DFT results

| formula | symmetry | system | expt. | theory | result |
|---|---|---|---|---|---|
| monoclinic Ca<sub>2</sub>Zr<sub>5</sub>N<sub>8</sub> (calcium zirconium nitride) | C2/m | - | - | r2SCAN | volumetric mass density 5.22 g/cm3; energy relative to competing phases 41 meV atom⁻¹; atomisation energy per atom 6.47 eV atom⁻¹ |
| rhombohedral intermetallic Sr<sub>2</sub>RhCu | R3m | - | - | r2SCAN+rVV10 | average vacancy-set energy 1.74 eV |
| hexagonal Cd | P6<sub>3</sub>/mmc | - | Cd (α): formation enthalpy = -0.14 kcal/mol (298 K, relative to gamma Cd) | r2SCAN+rVV10 | E<sub>f</sub> 0.01 eV atom⁻¹ |
| orthorhombic PaSeSi | Pnma | - | - | r2SCAN | E<sub>f</sub> -0.99 eV atom⁻¹ |
| InSbS4 | P2/m | - | - | HSE06 | calculated band gap 1.12 eV |
| cubic AsCu<sub>3</sub>MoSe<sub>3</sub> | I-43m | - | - | r2SCAN | V/N 21.8 Å3/atom |
| triclinic Mg<sub>3</sub>O<sub>12</sub>Si<sub>4</sub> | P-1 | - | - | r2SCAN+rVV10 | bulk modulus 63 GPa |
| cubic LaCoSi (lanthanum cobalt silicide) | P2<sub>1</sub>3 | - | - | r2SCAN | V/N 19.8 Å3/atom |
| Zr2N2Te | P21/m | - | - | r2SCAN+D4 | bulk modulus 109 GPa |
| tetragonal Al<sub>16</sub>La<sub>8</sub>O<sub>48</sub>Sr<sub>3</sub>Th<sub>5</sub> | I-42m | (100) facet | - | r2SCAN | γ<sub>surf</sub> 1.39 J/m2 |
| tetragonal Hg<sub>3</sub>BeSe<sub>4</sub> (mercury beryllium selenide) | I-42m | (001) facet | - | r2SCAN+rVV10 | VBM depth below vacuum 5.53 eV |
| monoclinic Tl<sub>11</sub>CuPa<sub>4</sub>F<sub>32</sub> (thallium copper protactinium fluoride) | Cm | - | - | PBE0 | magnetization M 0.00 μ_B/atom |